Simulation summary

compound; space group; theory; result
Bi2AuSe2; P2_1/m, no. 11; r2SCAN+rVV10; enthalpy of formation -0.18 eV/atom
Y2O3; P21/m; r2SCAN meta-GGA; "effective mass of electrons along the crystallographic b axis 0.98 m_e; electron effective mass along a direction 3° from [100] 1.1 m_e; electron effective mass me* at 3° from the (001) normal 7.5 m_e"